First-principles data

V₇O₈ (I4̄2m), element: Li
functional: the filling of voids (a learned potential's choice of filling)
number of Li atoms inserted per formula unit: 1